r2SCAN+rVV10 predicts that the etch step (*O)2SiF2 + NF3(g) → (*O)SiF3 + *ONF2 (NF3 breaking the Si-O back bond) on amorphous SiO2 with an areal fluorine density of 4.1 atoms/nm² (fourfold-coordinated Si, initially 1.56/1.58 Å from its F neighbors and 1.60/1.61 Å from its O neighbors, 1.61 Å bond dissociates, 1.45 nm² simulation cell) (remark: one patch of a glass that a learned potential made; one site of one small amorphous model; the surface is metastable, as it has a lower form) has a μ⊥(TS) − μ⊥(initial surface) per cell, positive toward the vacuum of 0.45 e Å and a dipole change Δμ per cell along the outward surface normal (adsorbed-product state minus starting surface) of -0.13 e Å.
harmonic transition-state theory on RPBE//rev-vdW-DF2 predicts that the reaction SiH2I2* → SiH2I* + I* on Si-terminated NbSi2(10-12) precovered with 3.9 N(CH3)2 per nm² (simulation cell of 1.53 nm² in the surface plane) (remark: an adsorbed state may be short-lived; it may split as it lands; the layer rearranges into a higher form than its reference, and a lower one may exist; only an estimate, as no saddle converged; the reactant is unbound in this method, so this means little) has a log10(kf/s⁻¹) at 200 °C of -9.9, a log10(kf/s⁻¹) at 300 °C of -6.0 and a log10(kf/s⁻¹) at 400 °C of -3.3.
r2SCAN meta-GGA predicts that interphase-boundary diffusion of F along coincidence-matched Rh(111)/Al-terminated α-Al2O3(0001) (3:1 surface unit cells, twist angle 30°, in-plane strain in Al2O3 of -2.2% and -2.2%) (remark: this method missed its lab check; an idealized interface; some host atoms leave their sites in the lowest form; the cell's two interfaces act on each other across the thin layer) has a change in diffusion activation energy from bulk to boundary (direction of lowest activation energy) of -0.33 eV and an effective boundary activation energy with segregation, Qgb + E_seg, minus the bulk activation energy (lowest-Q direction) of -2.99 eV.
r2SCAN meta-GGA gives a Si dangling bond (backed by three Si, a centre of the Pb family) near the interface of SiO2 on Si(110) (0.9 Å into the Si from interface 1, total charge 0, reaction: Si• + NH3 → Si-NH2 + H) (remark: one path at one site in one model; the bonds that change differ from those named; the released atom ends up bonded, not free; the products have a lower arrangement; not checked against measurements) a reverse barrier of 0.27 eV.
HSE06 hybrid DFT gives a Ge vacancy near the interface of HfO2/SiO2 on Si0.75Ge0.25(001) pseudomorphically strained to Si (7.3 Å from interface 4 toward the Si0.75Ge0.25 bulk, bottom (001) Si0.75Ge0.25/SiO2 boundary, bonds to 1 Ge + 3 Si) (remark: one site in one model; the defect moves or rebonds away from this site) a net magnetic moment (spin only) in charge state -2 of 0.00 Bohr magnetons and a smallest Si-Si interatomic distance across the vacant site (charge state -2) of 2.50 Å.
transition-state theory with Eckart tunneling on PW6B95-D3(BJ)//ωB97X-D3(BJ) predicts that the gas-phase reaction Ru(dmpd)2 + Si(OH)(NH2)3 → Ru(OSi(NH2)3)(dmpd) + Hdmpd (second reactant: a molecular model of a silanol on nitride; surface modeled: silicon nitride; Hdmpd: 2,4-dimethyl-1,3-pentadiene, dmpd: 2,4-dimethylpentadienyl) (remark: not checked against measurements) has a log₁₀ of the rate coefficient in cm³ molecule⁻¹ s⁻¹ at 100 °C in the high-pressure limit of -25.2, a log₁₀ of the rate coefficient in cm³ molecule⁻¹ s⁻¹ at 200 °C in the high-pressure limit of -23.3, a log₁₀ of the rate coefficient in cm³ molecule⁻¹ s⁻¹ at 300 °C in the high-pressure limit of -22.1 and a log₁₀ of the rate coefficient in cm³ molecule⁻¹ s⁻¹ at 400 °C in the high-pressure limit of -21.2.
LAK ΔSCF on r2SCAN geometries predicts that an In atom (with a share of the trapped electrons; neighbours O at 2.12, 2.16, 2.30 and 2.32 Å; nearest metal Ga at 2.66 Å; 1.63 Å from the defect) at an O vacancy holding one H (charge -1; as H on metal; the missing O was bonded to 1 In, 1 Ga and 2 Zn; nearest metals In at 1.6 Å, Ga at 1.6 Å, Zn at 2.5 Å, Ga at 2.9 Å and Zn at 2.9 Å) in a-In–Ga–Zn–O with cation ratio In:Ga:Zn = 1:1:2 (remark: not checked against measurements; a learned potential made the glass; metals trap two of the electrons, and in HSE06 such forms are almost never as stable as charge +1; without the cell's charged background, about 0.2 eV higher per unit of positive charge) has an In 3d BE shift vs. mean In BE of the defect-free film of -0.43 eV.
r2SCAN+rVV10 gives monoclinic P21/c Hf0.5Zr0.5O2 with 3.12% Sr substitution on the cation sublattice and, on the O sublattice, 1.56% charge-compensating plus 1.56% uncompensated vacancies (cell and ions relaxed to zero stress, single Zr16Hf15SrO62 SQS cell) an effective coordination number of strontium of 5.2, an average bond distance of Sr to its bonded neighbors of 2.451 Å, an effective coordination number of hafnium of 6.6, an average bond distance of Hf to its bonded neighbors of 2.124 Å, an effective coordination number of zirconium of 6.5 and an average bond distance of Zr to its bonded neighbors of 2.138 Å.